Simulation summary

Within r2SCAN+rVV10, PtGa2I4Br4 (C2/m) is found to have a band centre from the valence band top (filled shells, I 5p) of -2.38 eV, an electrons per atom (filled shells, Br 4p) of 5.3 and a band centre from the valence band top (filled shells, Br 4p) of -1.97 eV.
Within r2SCAN+rVV10, Bi2 In2 Mg1 (Cm) is found to have a mean Bader basin volume (Mg) of 9.1 Å³, a mean Bader basin volume (In) of 27.5 Å³ and a mean Bader basin volume (Bi) of 43.8 Å³.